[rev-vdW-DF2] reaction SiH2Cl2* → SiH2Cl* + Cl* on Si-terminated PtSi(011) (axes b < a < c) precovered with 6.3 Cl per nm², surface cell area 1.58 nm² (remark: this method missed its lab check on clean surfaces' barriers; the layer rearranges into a higher form than its reference, and a lower one may exist; the surface itself rearranges; the barrier may be too high, as the path starts above the reactants' lowest state): reverse activation barrier from the separately adsorbed products = 1.51 eV
[rev-vdW-DF2] Si₂H₆* dissociating to SiH₃SiH₂* + H* on Ni/Si-terminated NiSi(111) at 0.6 iPr-dad/nm², 1.54 nm² cell, iPr-dad: 1,4-diisopropyl-1,4-diazabutadiene (remark: this method missed its lab check on clean surfaces' barriers): reverse activation barrier from the separately adsorbed products = 1.32 eV, energy of the transition state relative to the gas-phase reactant = -0.45 eV
[rev-vdW-DF2] dissociation of adsorbed SiH₃CH₃ into adsorbed SiH₂CH₃ and H on Co/Si-terminated CoSi(100) with 8.5 preadsorbed Cl atoms per nm², surface cell area 1.17 nm² (remark: this method missed its lab check on clean surfaces' barriers; the surface itself rearranges; the layer rearranges into a higher form than its reference, and a lower one may exist): reverse activation barrier from the separately adsorbed products = 0.70 eV
[rev-vdW-DF2] bond-breaking step CH₃CH₂I* → CH₂CH₂I* + hydrogen adatom on ruthenium (0001) with a preadsorbed PF₃ density of 2.9 nm⁻², surface cell area 1.02 nm² (remark: this method missed its lab check on clean surfaces' barriers; an adsorbed state may be short-lived): reverse activation barrier from the separately adsorbed products = 0.99 eV
[RPBE//rev-vdW-DF2] dissociation step Si₂H₆(ad) → 2 SiH₃(ad) on Ir(111) initially covered with 3.1 × 10¹⁴ acac per cm², 1.61 nm² cell, acac: acetylacetonate (remark: a bond is so stretched that an adsorbate may be little more than its pieces; the layer rearranges into a higher form than its reference, and a lower one may exist; the layer has a lower arrangement that the search missed; the search may have missed a lower arrangement of the layer; the path may rise further; only an estimate, as no saddle converged): reverse activation barrier from the separately adsorbed products = 2.80 eV
[r2SCAN+rVV10//rev-vdW-DF2] elementary step SiH₄* + Cl* ⟶ SiH₃* + HCl* on Cl-precovered Rh(211) at 5.6 Cl per nm², surface cell area 1.07 nm² (remark: the same calculation in rev-vdW-DF2 missed its lab check on clean surfaces' barriers; an adsorbed state may be short-lived; only an estimate, as no saddle converged; the slab's lower magnetic state isn't used): reverse activation barrier from the separately adsorbed products = 2.44 eV
[optB88-vdW//rev-vdW-DF2] reaction SiH₄(a) + F(a) → SiH₃(a) + HF(a) on Si-terminated (112) tetragonal MoSi₂ precovered to 16.9 F per nm², surface cell area 1.24 nm² (remark: the same calculation in rev-vdW-DF2 missed its lab check on clean surfaces' barriers; the surface itself rearranges; the layer rearranges into a higher form than its reference, and a lower one may exist; the layer has a lower arrangement that the search missed; the layer rearranges into a lower form than its reference; may include a further rebuilding of the surface; the barrier may be too low, as DFT didn't follow the whole path): reverse activation barrier from the separately adsorbed products = 1.57 eV
[optB88-vdW//rev-vdW-DF2] the reaction H2* → 2 H* on Mo(110) precovered with 2.3 (EtCp) per nm², 1.75 nm² cell (remark: the same calculation in rev-vdW-DF2 missed its lab check on clean surfaces' barriers; the saddle has no imaginary mode on a rigid slab; the saddle is mainly another motion than the bond's breaking): reverse activation barrier from the separately adsorbed products = 1.24 eV, energy of the transition state relative to the gas-phase reactant = -0.10 eV
[r2SCAN+rVV10//rev-vdW-DF2] Si₃H₈(a) → SiH₃SiHSiH₃(a) + H(a) on Si-terminated Mo₃Si(110) predosed to a coverage of 14.8 F atoms/nm², surface cell area 1.35 nm² (remark: the same calculation in rev-vdW-DF2 missed its lab check on clean surfaces' barriers; the surface itself rearranges; the layer rearranges into a lower form than its reference; counts from the reactant's rearranged layer; may include a further rebuilding of the surface): reverse activation barrier from the separately adsorbed products = 0.98 eV